[LDA against the same mixture] tetragonal intermetallic Li6Ba2Au in P4mm, No. 99, compare: mixture: E(compound) − E(competing-phase mixture) in DFT-LDA = 35 meV atom⁻¹
[LDA against the same mixture] D03 Ni3Sb, compare: mixture: E(compound) − E(competing-phase mixture) in DFT-LDA = 24 meV atom⁻¹
[LDA against the same mixture relaxed again] monoclinic Li3Cu2SbO6 in C2/c, No. 15, compare: mixture: E(compound) − E(competing-phase mixture) in DFT-LDA = 46 meV atom⁻¹
[LDA against the same mixture] orthorhombic yttrium palladium carbide (Y3PdC) in Cmcm, No. 63, compare: mixture: E(compound) − E(competing-phase mixture) in DFT-LDA = 55 meV atom⁻¹
[LDA against the same mixture] CuGe2P2 in I41/amd, compare: mixture: E(compound) − E(competing-phase mixture) in DFT-LDA = 48 meV atom⁻¹
[LDA against the same mixture] triclinic Li5NdB16O28 in P1, No. 1, compare: mixture: E(compound) − E(competing-phase mixture) in DFT-LDA = 42 meV atom⁻¹
[LDA against the same mixture] K2TaSbO6 in Fm-3m, compare: mixture: E(compound) − E(competing-phase mixture) in DFT-LDA = -1 meV atom⁻¹
[LDA against the same mixture] PdBe12 in I4/mmm, compare: mixture: E(compound) − E(competing-phase mixture) in DFT-LDA = 92 meV atom⁻¹
[LDA against the same mixture] cubic lithium cobalt germanide (LiCo2Ge) in Fm-3m, No. 225, compare: mixture: E(compound) − E(competing-phase mixture) in DFT-LDA = -30 meV atom⁻¹
[LDA against the same mixture] tetragonal intermetallic Li2Sn5 in P4/mbm, No. 127, compare: mixture: E(compound) − E(competing-phase mixture) in DFT-LDA = -20 meV atom⁻¹
[LDA against the same mixture] SrGeS2 in P21/m, compare: mixture: E(compound) − E(competing-phase mixture) in DFT-LDA = 58 meV atom⁻¹